pristine (100) surface of TiN, reaction [C2H2N3]* + MoO2Cl2 → Cl* + [C2H2N3]MoO2Cl* at a full inhibitor layer of 1,2,4-triazole (bound by triazole → C2H2N3* + ½ H2; 5.6 per nm²), 1.78 nm² supercell, gas pressure 10 Pa by transition-state theory on optB88-vdW//r2SCAN+rVV10 (remark: not checked against measurements; from a constrained structure, not a true saddle; with estimated vibrations) → log10(k/s⁻¹) from the adsorbed state at 400 °C -22.2
isolated system of one neutral yttrium atom and one neutral cadmium atom, in the lowest electronic state located by scalar-relativistic r2SCAN → gap from the lowest to the next electron configuration found with the atoms 0.7 Å apart 0.58 eV, gap from the lowest to the next electron configuration found with the atoms 0.8 Å apart 0.11 eV, gap from the lowest to the next electron configuration found with the atoms 0.9 Å apart 0.14 eV, gap from the lowest to the next electron configuration found with the atoms 1 Å apart 0.24 eV, gap from the lowest to the next electron configuration found with the atoms 1.1 Å apart 0.25 eV, gap from the lowest to the next electron configuration found with the atoms 1.2 Å apart 0.25 eV
clean W(110), reaction MeSH → CH3S* + H* (by C-H scission; MeSH = methanethiol), 1.13 nm² periodic slab model by r2SCAN+rVV10 (remark: this method missed its lab check on barriers) → activation barrier from the adsorbed state 0.74 eV, ETS relative to the separated reactants -1.16 eV
CH3C adsorbed on Al-terminated γ-TiAl(110) by r2SCAN+rVV10//rev-vdW-DF2 (remark: the same calculation in rev-vdW-DF2 missed its lab check; the slab's lower magnetic state isn't used) → formation energy w.r.t. CH4(g) + H2(g) 1.62 eV